- Si(100)-(2×1), with one H on each dimer atom, reaction Si-H* + SiH4 → Si-SiH3* + H2, 1.18 nm² cell: ωB97M-V//r2SCAN+rVV10 (remark: r2SCAN+rVV10 missed its lab check on barriers) ΔE‡ (from the adsorbed state) 2.86 eV, transition-state energy referenced to the reactants at infinite separation 2.59 eV
- hydroxylated (101) surface of α-cristobalite SiO₂, 4.9 OH nm⁻², all single silanols, reaction O-AlMeCl* + H2O + H2O → O-AlCl(OH)* + CH4 + H2O (co-reactant's ligand exchange; following O-H* + AlMe2Cl → O-AlMeCl* + CH4; the grafted Al is bonded to one O and one OH of the surface), 1.63 nm² surface cell: rev-vdW-DF2//r2SCAN+rVV10 (remark: r2SCAN+rVV10 missed its lab check on barriers) transition-state energy relative to the adsorbed state 1.00 eV, apparent barrier referenced to separated reactants -0.60 eV, reverse barrier from the adsorbed products 1.70 eV, overall reaction barrier, maximum energy rise from any state to a subsequent state, including product desorption 1.61 eV